Calculated properties

According to rev-vdW-DF2, SiHCl3 on the Si-precovered (16.9 atoms nm⁻²), Si-terminated tetragonal MoSi2(112) surface (1.24 nm² surface supercell) (remark: the surface itself rearranges; the layer rearranges into a lower form than its reference; the layer has a lower arrangement that the search missed) has a maximum Cl-Si bond length within the adsorbate of 2.05 Å and a Si-H bond length of the adsorbed species of 1.48 Å.